Simulation summary

With r2SCAN on HSE06 geometries, we obtain for the Si self-interstitial in diamond cubic Si (charge +1, spin 1/2, about C3v symmetry, nucleus: Si with 4 Si at 2.38 to 2.39 Å, 2.79 Å from the atom with the most spin) (remark: this charge is never the stable one) a net spin within the atom's Voronoi cell of 0.013 electrons.